Calculated properties

## Al3Cr (space group I4/mmm)
DFT (PBEsol) results
density of electronic states g(E) within roughly 0.4 eV on either side of the Fermi level: 0.465 states/eV per atom
maximum local spin moment: 1.760 μ_B
magnetocrystalline anisotropy energy (MAE, easy axis positive): -0.004 meV/atom
magnetocrystalline anisotropy constant K (K > 0 for an easy axis): -0.045 MJ/m³
m_L (most magnetic element): -0.010 μ_B

## AlNi2Ta2 (space group P4/mbm)
DFT (r2SCAN) results
density of electronic states g(E) within roughly 0.2 eV on either side of the Fermi level: 0.539 states/eV per atom

## BrCl3CuGa (space group P1)
DFT (r2SCAN) results
B_0: 11 GPa

## Co3PdPt (space group Imm2)
MACE-MPA-0 (machine-learned potential) results
softest optical mode frequency at q = 0 (negative if unstable): 94.21 cm⁻¹

## beta-tridymite O2Si (space group P6_3/mmc), +1.2% shear strain between [1-100] and [0001]
Vashishta (force field) results
E(ε) − E(0): 0.154 meV/atom
shear stress: 0.250 GPa

## CuF6Si (space group P-31c)
SevenNet-0 (machine-learned potential) results
softest optical mode frequency at q = 0 (negative if unstable): -49.84 cm⁻¹

## N2O6Zn (space group Pa-3)
HSE06@PBE results
theoretical band gap E_g: 5.53 eV

## NaO4SbTl2 (space group I-4)
DFT (LDA) results
theoretical direct gap E_g,dir: 1.925 eV

## As2Ga3P2Sb (space group R3m)
DFT (PBEsol) results
enthalpy of formation: -0.10 eV/atom

## C14H24N2NiO15P4 (space group C2/c)
r2SCAN+rVV10 results
magnetic moment per atom: 0.03 μB/atom

## Ru3RhCo6 (space group P3m1), +4.5% uniaxial strain along [1-100], other dimensions held
hybrid DFT (HSE06) results
theoretical band gap E_g: 0.00 eV

## In5N2P2Sb (space group C2)
hybrid DFT (HSE06) results
theoretical band gap E_g: 0.16 eV

## CdCu2I4 (space group I-42m)
DFT (r2SCAN) results
mean atomic volume: 33.2 Å^3/atom

## AgFPbSe (space group P4/nmm)
hybrid DFT (HSE06) results
theoretical direct gap E_g,dir: 2.401 eV

## GeNiPdY2 (space group Imm2)
DFT (r2SCAN) results
density of electronic states g(E) within roughly 0.2 eV on either side of the Fermi level: 0.660 states/eV per atom

## FeGe3Ir4Sr2 (space group P-4m2), -1.5% uniaxial strain along [110]
DFT (PBEsol) results
theoretical band gap E_g: 0.00 eV